Calculated properties

RbTiO3 (space group P-1); DFT-r2SCAN; shear modulus 29 GPa; Young's modulus 76 GPa
SmVO3 (space group Pnma); r2SCAN+U; density 7.09 g/cm³; energy above competing phases -91 meV/atom; vs experiment: density = 7.03 g/cm³ (perovskite, from unit-cell volume)